Computed values

Crystal, Symmetry, Functional, Remark, Heat of formation [eV per atom]
YCu2Ag2Zn2, Imm2, AM05, doubtful: it includes the strain energy of another functional's geometry, -0.18